First-principles data

optB86b-vdW on r²SCAN geometries predicts that dissolved Os in IrO2 (space group P42/mnm) (rich limits set by the pure elements or spontaneous vacancies, ignoring other compounds) (remark: the same calculation in r2SCAN missed its lab check) has an equilibrium activation energy of diffusion by Ir vacancies, from its most stable site (Ir-rich) of 7.59 eV and an equilibrium activation energy of diffusion by Ir vacancies, from its most stable site (O-rich) of 4.75 eV.
optB86b-vdW on r²SCAN geometries gives dissolved Y in IrSi (space group Pnma) (rich limits set by the pure elements or spontaneous vacancies, ignoring other compounds) (remark: the same calculation in r2SCAN missed its lab check; this route is in doubt) an equilibrium activation energy of diffusion by Ir vacancies, from its most stable site (Ir-rich) of 3.95 eV and an equilibrium activation energy of diffusion by Ir vacancies, from its most stable site (Si-rich) of 2.06 eV.